Simulation summary

When an ultrathin sheet of ordered MoTe0.25Se0.25S1.5 is calculated with PET-MAD-S 1.6 (machine-learned potential), the E_mix (reference: Mo2SeS3 and Mo2TeS3 sheets of the same type) is 2.190 meV atom⁻¹.